First-principles data

Formula, Symmetry, Functional, Remark, "E_mix (ref. TaIr2Co and MoIr2Co, both Ama2) [meV/atom]"
Ta3MoIr8Co4, "Cm, monoclinic", BLYP, doubtful: it includes the strain energy of another functional's geometry, -6.166